Computed values

At the rVV10 level, a sheet of Bi2Sb2STe5 in P2/m (2 layers) shows a computed energy band gap of 0.43 eV.
At the PET-MAD-S 1.6 (machine-learned potential) level, V_In (q = 0) (site 3 of 5) in Ca3MgIn12 in No. 123 (32-site supercell, all Δμ = 0 relative to the elemental phases) shows a formation energy E_f of 0.69 eV.